First-principles data

* ordered RbCuCl1.5Br1.5 (space group Cm), -1% uniaxial strain along [100]: GGA-PBEsol density of states within about 0.2 eV of the Fermi energy 0.651 states/eV per atom
* L12-ordered Fe3Pt: LAK density of states within about 0.2 eV of the Fermi energy 0.884 states/eV per atom, mean carrier speed at the Fermi energy 3.096 10⁵ m/s, spin polarization near the Fermi level -76.81 %, max. atomic spin moment ms 3.142 μ_B; vs expt.: ordered moment = 2.7 μB (ordered fcc, for Fe)
* MoReS4 (space group P-6m2), at 3 GPa: DFT-LDA density of states within about 0.2 eV of the Fermi energy 0.526 states/eV per atom, max. atomic spin moment ms 0.000 μ_B
* Hf2Zr3C5 (space group R-3m), +1% biaxial strain in the (10-10) plane, other dimensions held: GGA-PBE density of states within about 0.2 eV of the Fermi energy 0.151 states/eV per atom, E_strain 4.372 meV per atom, average in-plane normal stress (+ tensile, − compressive) 5.455 GPa